First-principles data

r²SCAN with half a core hole run on In-Zn-O in the amorphous phase (In:Zn at. ratio 1:2), O atom (neighbours Zn at 1.92 Å (which has 4 O), Zn at 1.94 Å (4 O), In at 2.09 Å (5 O), Zn at 2.10 Å (5 O)), melt-quench model no. 4, without defects, 1 eV smearing, energy calibration from the experimental ZnO peak position (remark: not checked against measurements; a learned potential made the glass) finished: O K-edge XAS peak cross-section (1st of 3 peaks) = 1.05 Mb, oxygen K-edge photoabsorption cross section at peak 2 of 3 = 0.85 Mb, O K-edge absorption cross section at the 3rd of 3 peaks = 0.46 Mb
r²SCAN run on low-density amorphous InGaZnO4 (5.24 g/cm³), In atom (bonded to 5 O; to 4 O without the defect; 3.94 Å from the defect) at an O vacancy with one H 3.7 Å away (charge -1; as H on metal; the missing O was bonded to 1 In and 2 Zn; the metals nearest to the vacant site are In at 1.7 Å, Zn at 1.8 Å, Zn at 1.9 Å, Zn at 2.5 Å and Zn at 3.2 Å) (remark: not checked against measurements; a learned potential made the glass; metals trap two of the electrons, and in HSE06 such forms are almost never as stable as charge +1; without the cell's charged background, about 0.2 eV higher per unit of positive charge; with the core hole its sign may differ) finished: initial-state In 1s core-level binding energy shift relative to the In average in the defect-free film = -0.04 eV, In 1s binding energy shift without final-state effects, relative to the same atom in the absence of the defect = -0.22 eV
TASK on r²SCAN geometries run on ZnO (P63mc) with Ce on 2.78% of the Zn sites (1.2×10²¹ cm⁻³), periodic array of neutral dopants, at the undoped r2SCAN lattice, site symmetry m, no spin-orbit coupling (remark: the same calculation in HSE06 missed its lab check; another form is close in energy, and other methods may prefer it) finished: calculated energy gap change due to doping, between the band edges of host character = 0.000 eV
r²SCAN with HSE06 band edges + a polaron self-interaction correction run on Al7BN8 (space group Cm), Al-site Ba, ordered alloy, Wyckoff position 4b coordinated by 4 N atoms at 1.90 Å on average, in the growth limit that minimizes the defect formation energy, with Ba and Al chemical potentials of -1.12 and -2.23 eV referenced to the pure elements (remark: a lower state may be missing; the host itself is unstable; the chemical potentials are unsure; not converged with the cell's size; not checked against measurements) finished: formation energy (charge 0, Fermi level at VBM) = 5.36 eV